According to DFT-r2SCAN, YScZn2Sn2 (space group P63/mmc) has an average interband ε₂ between 800 and 2500 nm of 22.

At the DFT-r2SCAN level, MgRu4Sn6 (space group I-42m) shows an average interband ε₂ between 800 and 2500 nm of 17.

According to DFT-r2SCAN, HfZrPt2Cu2In2 (space group P-4m2) has an average interband ε₂ between 800 and 2500 nm of 20.

According to DFT-r2SCAN, ScRuCuAl (space group Pmmm) has an average interband ε₂ between 800 and 2500 nm of 21.

According to DFT-r2SCAN, Hf2ZrPd4Si4 (space group Immm) has an average interband ε₂ between 800 and 2500 nm of 33.

According to DFT-r2SCAN, LiTlTeS3 (space group Cmcm) has an average interband ε₂ between 800 and 2500 nm of 4.4.

According to DFT-r2SCAN, Li4AgGaAl2 (space group P-4m2) has an average interband ε₂ between 800 and 2500 nm of 24.

At the DFT-r2SCAN level, Y4InSn3 (space group Pmm2) shows an average interband ε₂ between 800 and 2500 nm of 19.

At the DFT-r2SCAN level, ZrAgSn (space group P63mc) shows an average interband ε₂ between 800 and 2500 nm of 28.

According to DFT-r2SCAN, Nb2NiB3 (space group Fmmm) has an average interband ε₂ between 800 and 2500 nm of 36.

According to DFT-r2SCAN, FeCoB (space group Fmmm) has an average interband ε₂ between 800 and 2500 nm of 42.

According to DFT-r2SCAN, Y2AuAl (space group P4/mmm) has an average interband ε₂ between 800 and 2500 nm of 19.

According to DFT-r2SCAN, ZrTi2ZnN (space group P4/mmm) has an average interband ε₂ between 800 and 2500 nm of 25.

According to DFT-r2SCAN, Cu2RhGe (space group Fmmm) has an average interband ε₂ between 800 and 2500 nm of 29.

At the DFT-r2SCAN level, Sc3ZnN (space group Cmmm) shows an average interband ε₂ between 800 and 2500 nm of 24.

According to DFT-r2SCAN, Pd7ZnSb2 (space group I4/mmm) has an average interband ε₂ between 800 and 2500 nm of 29.